Simulation summary

Crystal & Space group & Case & Theory & Surface energy per unit area [J m-2] \\
\hline
TlAuSe & Cmcm & (021) surface & r²SCAN & 0.20 \\
LaNRu$_{2}$Sn(110) surface & Cmcm, #63 & - & r²SCAN & 1.42 \\